Compound, Space group, System, Theory, Remark, Result
RbAg3Al2, "Cmcm, No. 63", interstitial sulfur atom (S(i)), r2SCAN meta-GGA, in a cell of 24 atoms, binding energy (BE) of one additional S atom 1.13 eV; change in cell volume induced by one extra sulfur atom 26.3 Å^3
gamma-Ni31Si12, -, interstitial sulfur atom (S(i)), r2SCAN meta-GGA, with the framework broken, binding energy (BE) of one additional S atom -0.94 eV
ZrAl4C4, "P-3m1, No. 164", interstitial sulfur atom (S(i)), r2SCAN meta-GGA, -, binding energy (BE) of one additional S atom -2.75 eV; change in cell volume induced by one extra sulfur atom 23.2 Å^3; M_tot(host cell + one S atom) − M_tot(host cell) 0.00 μB
Cs2Sr3Cl8, C2/m, interstitial S, r2SCAN+rVV10, with one Cl atom pushed out of its site, binding energy (BE) of one additional S atom -1.49 eV; change in cell volume induced by one extra sulfur atom 6.0 Å^3